DFT results

r2SCAN+U gives monoclinic TlFeF4 (C2/c) a ΔE to next VB (same spin) of 0.58 eV.
r2SCAN+U gives cubic perovskite CsVF3 a ΔE to next VB (same spin) of 0.00 eV.
r2SCAN+U+rVV10 predicts that triclinic AgFeBrCl3 (P1) has a ΔE to next VB (same spin) of 0.02 eV.
r2SCAN+U gives monoclinic Na2Cr(CO3)(PO4) (P2_1/m) a ΔE to next VB (same spin) of 0.00 eV.
r2SCAN meta-GGA gives orthorhombic BaUPO2 (Cmcm) a ΔE to next VB (same spin) of 0.00 eV.
r2SCAN+rVV10 predicts that triclinic C18H10BrFNNiS10 (P1) has a ΔE to next VB (same spin) of 0.44 eV.
r2SCAN+U predicts that monoclinic MgCrSi2O6 (P2_1/c) has a ΔE to next VB (same spin) of 0.00 eV.
r2SCAN+U predicts that tetragonal Ca2VWO6 (I4/m) has a ΔE to next VB (same spin) of 0.01 eV.
r2SCAN+U gives rhombohedral YFeF6 (R-3) a ΔE to next VB (same spin) of 0.00 eV.
r2SCAN+rVV10 predicts that Tl2MnSiS4 (C2/c) has a ΔE to next VB (same spin) of 0.02 eV.
r2SCAN+U gives tetragonal Mn2ZrGe4O12 (P4/nbm) a ΔE to next VB (same spin) of 0.00 eV.
r2SCAN+U predicts that orthorhombic Rb2LiCoO4 (Fddd) has a ΔE to next VB (same spin) of 0.00 eV.
r2SCAN+rVV10 predicts that CmI3 (R-3) has a ΔE to next VB (same spin) of 0.04 eV.
r2SCAN+U+rVV10 gives monoclinic KTlCoCl4 (P2_1/m) a ΔE to next VB (same spin) of 0.00 eV.
r2SCAN meta-GGA predicts that tetragonal Ac2MnO2Se2 (P-4m2) has a ΔE to next VB (same spin) of 0.00 eV.
r2SCAN+U gives AgNiRhF6 (P42nm) a ΔE to next VB (same spin) of 0.00 eV.
r2SCAN+U predicts that tetragonal Cr2TiO4 (I4_1/amd) has a ΔE to next VB (same spin) of 0.21 eV.
r2SCAN+U predicts that monoclinic ZnCrO(PO4) (C2/c) has a ΔE to next VB (same spin) of 0.00 eV.
r2SCAN+U gives olivine-type LiNiPO4 a ΔE to next VB (same spin) of 0.00 eV.
r2SCAN+U predicts that monoclinic Sr3ZnCoO6 (C2/c) has a ΔE to next VB (same spin) of 0.02 eV.
r2SCAN+U gives triclinic Ca2Co2B2P4O16(OH)2·4H2O (P-1) a ΔE to next VB (same spin) of 0.02 eV and a depth of the opposite-spin valence-band top below the VBM of 0.28 eV.
r2SCAN meta-GGA predicts that cubic Fr2NaEuF6 (Fm-3m) has a ΔE to next VB (same spin) of 0.00 eV and a depth of the opposite-spin valence-band top below the VBM of 1.72 eV.
r2SCAN+rVV10 gives monoclinic CsRb2ZrCl8 (P2/m) a ΔE to next VB (same spin) of 0.88 eV.
r2SCAN+U gives monoclinic UNb2O6 (C2/m) a ΔE to next VB (same spin) of 0.02 eV.